Computed values

[DFT (LDA)] Ga4Al2P3Sb3 in P-4m2: harmonic average of the effective mass of holes over crystal directions = 0.122 m₀
[rev-vdW-DF2] ruthenium tetroxide in C2/c, -1.6% [001] uniaxial strain (remark: doubtful): harmonic average of the effective mass of holes over crystal directions = 2.701 m₀
[DFT (PBE)] MgGeSb2 in Pna21, -0.5% (001) biaxial strain: harmonic average of the effective mass of holes over crystal directions = 0.104 m₀
[PW91] Cd3ZnSe4 in P3m1, +4.5% uniaxial strain along [11-20]: harmonic average of the effective mass of holes over crystal directions = 0.197 m₀
[GFN1-xTB (tight binding)] tungsten sulfoselenide in P-3m1, +1.2% [1-100] uniaxial strain: harmonic average of the effective mass of holes over crystal directions = 0.933 m₀, E_strain = 1.474 meV per atom, applied uniaxial stress (σ > 0 for tension) = 2.169 GPa
[DFT (r2SCAN)] ordered Sc0.75In0.25N in R-3m: harmonic average of the effective mass of holes over crystal directions = 0.410 m₀, polycrystalline shear modulus in the Voigt-Reuss-Hill approximation = 138.8 GPa, isotropic Young's modulus in the Voigt–Reuss–Hill (VRH) scheme = 340.2 GPa, single-crystal elastic constant C11 = 419.8 GPa, single-crystal elastic constant C12 = 110.4 GPa
[DFT (PBE)] InSi2VO8 in I-4m2: harmonic average of the effective mass of holes over crystal directions = 2.292 m₀
[DFT (PBE)] RbCl in Pm-3m: harmonic average of the effective mass of holes over crystal directions = 1.447 m₀